First-principles data

Task: estimate the r2SCAN+rVV10 result for the reaction O-H* + AlMe3 → O-AlMe2* + CH4 (first ligand exchange) on OH/H-terminated AlN(10-10) (one OH per surface Al, one H per surface N) (computational cell spanning 0.93 nm^2) (remark: charges from the smooth valence density).
Answer: net charge on the reacting H atom from Bader analysis of the transition state 0.59 e, net charge on the reacting Al atom from Bader analysis of the transition state 2.35 e and net charge on the reacting C atom from Bader analysis of the transition state -0.55 e